Computed values

DD-PBE0 on HSE06 geometries gives a substitutional copper impurity (CuC) in carbon in Fd$\bar{3}$m, #227 (charge -1, spin 1, about C2v symmetry, nucleus: C with 4 C at 1.50 to 1.56 Å, 2.61 Å from the atom with the most spin, mean of 4 alike) an isotropic ¹³C hyperfine coupling a of -6.91 MHz, an axial ¹³C hyperfine coupling b (A∥ = a + 2b) of 0.71 MHz and a net spin on the atom (in its Voronoi cell) of 0.001 electrons. DFT-r2SCAN predicts that a freestanding 0.42-nm-diameter nanowire oriented along the [111] direction of cobalt monosilicide in P2$_1$3, #198 (10 atoms per repeat, as Co5Si5) (remark: this method missed its lab check on elements' work functions; partly reconstructed from the ideal cut; magnetic here, unlike the bulk, perhaps spuriously) has a work function of 4.67 eV. r2SCAN+rVV10//rev-vdW-DF2 gives atomic C adsorbed on Ir(111) precovered with 3.9 CO per nm² (1.03 nm² cell) (remark: the same calculation in rev-vdW-DF2 missed its lab check on clean surfaces) a formation energy (against CH4(g) and H2(g)) of 1.59 eV and a change in adsorption energy from the clean surface (positive if weaker) of 0.18 eV. LAK on r2SCAN geometries gives an O atom (bonded to 1 In, 1 Ga and 2 Zn; 2.45 Å from the defect) at an O vacancy (charge +2; the missing O was bonded to 2 In and 2 Zn; nearest metals In at 2.0 Å, In at 2.2 Å, Zn at 2.7 Å, Zn at 3.2 Å and Zn at 3.7 Å) in amorphous In-Ga-Zn oxide (In:Ga:Zn = 1:3:2) (remark: such values missed their lab check; a learned potential made the glass; the sign means little, as η is near 1) a quadrupole coupling C_Q of ¹⁷O of -3.33 MHz. r2SCAN ΔSCF predicts that a Hf atom (bonded to 5 O at 2.06 to 2.27 Å and 2 W at 3.37 to 3.47 Å; 2.0 Å into the orthorhombic Hf0.5Zr0.5O2 from the electrode's outer plane that the polarization points towards) in a stack of orthorhombic Hf$_{0.5}$Zr$_{0.5}$O$_2$ sandwiched between W(001) electrodes (remark: atoms' shifts narrowly missed their lab check; one small model of the interface; a final state screened by an electron from the metal, up to 1 eV under the poorly screened one; the oxide's binding energies are probably too high) has a difference of the Hf 4f binding energy from that of gaseous HfF4 (the solid's counted from the Fermi level, and the gas's from the vacuum level) of -9.61 eV. harmonic transition-state theory on optB88-vdW//rev-vdW-DF2 predicts that the reaction BF* + H* → HF* + B* on W(110) (remark: the same calculation in rev-vdW-DF2 missed its lab check on barriers; only an estimate, as no saddle converged) has a log10 of the forward rate constant in s⁻¹ (200 °C, per site at unit coverages) of -13.5, a log10 of the forward rate constant in s⁻¹ (300 °C, per site at unit coverages) of -8.7, a log10 of the forward rate constant in s⁻¹ (400 °C, per site at unit coverages) of -5.3 and a log10 of the backward rate constant in s⁻¹ (300 °C, per site at unit coverages) of 8.8. transition-state theory on HSE06-D3(BJ)//r2SCAN+rVV10 with a ωB97M-V cluster correction predicts that the etch step (*Ge)(*Si)SiCl2 + Cl(g) → (*Si)SiCl3 + *Ge• (Cl• breaking the Si-Ge back bond, from the Si side; once the site has reacted with 1 Cl2; Ge in place of one of the site's Si neighbours) on Si(100)-(2×1) slab fully Cl-capped at the dimers, one Cl per dimer atom (1.18 nm² cell) (remark: r2SCAN+rVV10 missed its lab check on barriers; includes the strain of a crowded layer; semilocal DFT tends to lower or remove radicals' barriers) has a log10 of the rate constant of crossing the barrier in s⁻¹ (from the adsorbed state, 25 °C) of 11.2 and a log10 of the rate constant of crossing the barrier in s⁻¹ (from the adsorbed state, 250 °C) of 11.6. rev-vdW-DF2//r2SCAN+rVV10 gives the reaction H* + H* → H2(g) (recombinative desorption) at two neighbouring top atoms (Si-H and Si-H) on H-covered 4H-SiC(0001) (0.98 nm² cell) (remark: r2SCAN+rVV10 missed its lab check on barriers; a spin crossing wasn't calculated; a structure isn't fully relaxed; its electronic state is in doubt) a reverse barrier (from the adsorbed products) of -0.02 eV.